DFT results

Crystal, Space group, Theory, Result
AuF6HK2, P-1, r²SCAN, quadrupole coupling size (Au) 300 MHz; highest NQR line (Au) 151 MHz; field gradient Vzz (H) 0.67 ×10²¹ V/m²; quadrupole coupling size (H) 0.046 MHz
GeIrLaO, P4/nmm, r²SCAN, quadrupole coupling size (Ir) 336 MHz; highest NQR line (Ir) 168 MHz
Al3IrLa2, R-3m, r²SCAN, quadrupole coupling size (Ir) 106 MHz; highest NQR line (Ir) 52.8 MHz
Ca2Os2I, P63/mmc, r2SCAN+rVV10, quadrupole coupling size (Os) 180 MHz; highest NQR line (Os) 90.2 MHz
AgCIrSc2, P4/mmm, r²SCAN, quadrupole coupling size (Ir) 1167 MHz; highest NQR line (Ir) 584 MHz
CaGe2Ir2, I4/mmm, r²SCAN, quadrupole coupling size (Ir) 75.4 MHz; highest NQR line (Ir) 37.7 MHz
CsCeAuSe3, Cmcm, r2SCAN+rVV10, quadrupole coupling size (Au) 123 MHz; highest NQR line (Au) 61.7 MHz
Cl5HgLiNa2, Cmc21, r2SCAN+rVV10, quadrupole coupling size (Hg) 99.3 MHz; highest NQR line (Hg) 50.1 MHz